Formula	Space group	Method	Theoretical energy gap [eV]
orthorhombic La3CuNi	Cmcm, orthorhombic	HSE06 hybrid DFT	0.00
orthorhombic LiO2Cl	Cmcm, orthorhombic	rVV10	2.26
orthorhombic Sr2Ga3Ge	Pmm2, orthorhombic	HSE06 hybrid DFT	0.00
HfTiZrNi4Sb4	I-4	B3PW91	1.38